Q: What does PET-MAD-S 1.6+D3(BJ) (machine-learned potential) give for potassium hexafluorotantalate (KTaF6) (space group R-3m)?
A: The Debye temperature ΘD from the average sound velocity is 196.8 K.

Q: What does PBEsol give for Tl6MoO12 (space group R-3)?
A: The Debye temperature ΘD from the average sound velocity is 274.5 K.

Task: estimate the PBEsol result for TaVC2 (space group Pmmn).
Answer: Debye temperature ΘD from the average sound velocity 693.6 K

Q: What does PBEsol give for pentalithium aluminate (Li5AlO4) (space group P2/m)?
A: The Debye temperature ΘD from the average sound velocity is 882.1 K.

Q: What does HSE06 give for LiAgO (space group Cmmm)?
A: The Debye temperature ΘD from the average sound velocity is 371.4 K.

Task: estimate the PBEsol result for Sc2TiGa (space group P4/mmm).
Answer: Debye temperature ΘD from the average sound velocity 407.2 K

Task: estimate the PBEsol result for ZnBe4SSe4 (space group I-4m2).
Answer: Debye temperature ΘD from the average sound velocity 427.4 K

Q: What does PBEsol give for AuAlSiSe4 (space group I-4)?
A: The Debye temperature ΘD from the average sound velocity is 231.0 K.

Q: What does PBEsol give for In2SbTe (space group P4/mmm)?
A: The Debye temperature ΘD from the average sound velocity is 201.3 K.

Q: What does PBEsol give for MgCdZnO3 (space group P6_3mc)?
A: The Debye temperature ΘD from the average sound velocity is 353.0 K.

Task: estimate the PBEsol result for Sc3SeS2 (space group Immm).
Answer: Debye temperature ΘD from the average sound velocity 448.0 K

Q: What does PBEsol give for CdZn5S3Se3 (space group P3m1)?
A: The Debye temperature ΘD from the average sound velocity is 284.0 K.